Calculated properties

rock-salt ScN in Fm-3m, no spin
functional: r2SCAN+rVV10
energy of formation: -2.3 eV/atom
experimental value: ScN (Fm-3m): formation enthalpy -284.5 kJ/mol (single crystal, 298 K)

InCu3Te4 in P-4m2
functional: r2SCAN+rVV10
energy of formation: -0.2 eV/atom